g-C$_{3}$N$_{4}$ (P$\bar{6}$m2) by an independent-particle absorption spectrum (r²SCAN+rVV10, shifted to HSE06's gap) => refractive-index anisotropy at 589 nm 0.769, 589 nm refractive index 2.19, computed energy of the absorption threshold above the fundamental gap 0.27 eV
As8O4 (I-42m) by an independent-particle absorption spectrum (r²SCAN, shifted to HSE06's gap) => refractive-index anisotropy at 589 nm 0.005, 589 nm refractive index 3.02, computed energy of the absorption threshold above the fundamental gap 0.27 eV
orthorhombic Ca(N$_{3}$)$_{2}$ (Ccce), gap: own, wavelength: 589, thickness: 500 by r2SCAN => refractive-index anisotropy at 589 nm 1.145
monoclinic Ge$_{6}$SiAs$_{4}$ (Cm) by an independent-particle absorption spectrum (r²SCAN+rVV10, shifted to HSE06's gap) => refractive-index anisotropy at 589 nm 0.544, 589 nm refractive index 4.95, computed energy of the absorption threshold above the fundamental gap 0.59 eV
rhombohedral Ca$_{2}$PCl (R$\bar{3}$m) by an independent-particle absorption spectrum (r²SCAN+rVV10, shifted to HSE06's gap) => refractive-index anisotropy at 589 nm 0.128, 589 nm refractive index 2.50, computed energy of the absorption threshold above the fundamental gap 0.33 eV
triclinic Sr$_{8}$Al$_{12}$O$_{21}$Te$_{2}$ (P1) by an independent-particle absorption spectrum (r²SCAN, shifted to HSE06's gap) => refractive-index anisotropy at 589 nm 0.356, 589 nm refractive index 2.02, computed energy of the absorption threshold above the fundamental gap 0.02 eV
hexagonal Ba$_{4}$BeO$_{3}$Te$_{2}$ (P6$_{3}$/mmc) by an independent-particle absorption spectrum (r²SCAN, shifted to HSE06's gap) => refractive-index anisotropy at 589 nm 0.005, 589 nm refractive index 2.23, computed energy of the absorption threshold above the fundamental gap 0.16 eV
Cs2SrP6 (P6/m) by an independent-particle absorption spectrum (r²SCAN+rVV10, shifted to HSE06's gap) => refractive-index anisotropy at 589 nm 1.148, 589 nm refractive index 3.22, computed energy of the absorption threshold above the fundamental gap 0.91 eV